Calculated properties

[r²SCAN] InCu₂BaSe₃S (No. 8), uniaxial [010] strain of -4.5%, laterally clamped: average nearest-neighbour interatomic distance = 2.493 Å, shortest Ba–X distance (X in the first shell) = 3.115 Å, maximum distance from Ba to its first-shell neighbors = 3.389 Å
[r²SCAN] AlPtCoZr (No. 216), lattice parameters set to TiCoPtAl values: average nearest-neighbour interatomic distance = 2.627 Å, Zr-site bond length averaged over the 8 nearest neighbours = 2.627 Å
[r²SCAN] CaRhFeAsP (Imm2), +2.25% shear strain between [010] and [001]: average nearest-neighbour interatomic distance = 2.447 Å, shortest As–X distance (X in the first shell) = 2.384 Å, maximum distance from As to its first-shell neighbors = 2.998 Å
[HSE] SrB₂S₄ (No. 148), ε_biax = +3% in the (0001) plane, all other strains zero: average nearest-neighbour interatomic distance = 1.995 Å, shortest B–X distance (X in the first shell) = 1.796 Å, maximum distance from B to its first-shell neighbors = 1.816 Å
[r²SCAN] SnIn₂S (No. 31), lattice parameters set to In₂SnSe values: average nearest-neighbour interatomic distance = 2.715 Å, S-site bond length averaged over the 4 nearest neighbours = 2.743 Å
[r²SCAN] ZrPdSi (Pnma), +4.5% biaxial strain in the (001) plane, other dimensions held: average nearest-neighbour interatomic distance = 2.649 Å, shortest Zr–X distance (X in the first shell) = 2.846 Å, maximum distance from Zr to its first-shell neighbors = 3.607 Å
[r²SCAN] Mg₃P₂O₈ (No. 64), lattice parameters set to Mg₃V₂O₈ values: average nearest-neighbour interatomic distance = 1.681 Å, P-site bond length averaged over the 4 nearest neighbours = 1.567 Å
[r²SCAN] InPd₅Lu₄ (No. 123), lattice parameters set to Sc₄Pd₅In values: average nearest-neighbour interatomic distance = 2.838 Å, Lu-site bond length averaged over the 8 nearest neighbours = 2.866 Å
[r²SCAN] PtNi₃Co₂Ge₆ (No. 6), lattice parameters set to Co₂Ni₃PtSi₆ values: average nearest-neighbour interatomic distance = 2.330 Å, mean first-shell distance ⟨R⟩ for the Ge site = 2.495 Å
[r²SCAN] Pb₄Ni₃Pt₂ (No. 156), lattice parameters set to Pt₂Ni₃Sn₄ values: average nearest-neighbour interatomic distance = 2.586 Å, mean first-shell distance ⟨R⟩ for the Pb site = 2.704 Å
[r2SCAN+rVV10] VHfSe₃Te (No. 6), lattice parameters set to HfTaSe₃Te values: average nearest-neighbour interatomic distance = 2.604 Å, V-site bond length averaged over the 6 nearest neighbours = 2.610 Å
[HSE06+D3] Sn₂ZrS₄Se₂ (No. 8), uniaxial [010] strain of +2.4%, laterally clamped: average nearest-neighbour interatomic distance = 2.570 Å, shortest Se–X distance (X in the first shell) = 2.661 Å, maximum distance from Se to its first-shell neighbors = 2.801 Å